At the r2SCAN+rVV10 level, the (001) surface of CuAlCOCl4 (P-1) (ending in 2 Cl over CuAlCO) shows a shift of the outer Cl atoms toward the vacuum, relative to the slab midplane of 0.01 Å. According to r²SCAN, the (01-12) surface plane of scandium magnesium oxide (Sc<sub>6</sub>Mg<sub>3</sub>O) (R-3m, No. 166) (2 Mg termination above Sc) has a shift of the outer Mg atoms toward the vacuum, relative to the slab midplane of -0.21 Å.